First-principles data

| compound | case | functional | remark | VBM depth below vacuum [eV] |
|---|---|---|---|---|
| SnPt3S2Se6 | two-dimensional crystal, εxx = +1.6%, other strain components zero, x ∥ shortest lattice vector | RPBE | - | 5.5 |
| CdPbO2 | sheet, -2% biaxial strain in its plane | HSE03 | doubtful | 4.6 |
| molybdenum sulfide MoS2 | two-dimensional crystal | LDA | - | 6.2 |
| YNbN2Br2 | two-dimensional crystal | TPSS | doubtful | 6.7 |